Simulation summary

cubic Nb15Ti (space group Pm-3m, #221) was studied in DFT (PBEsol), where its bulk modulus equals 177 GPa.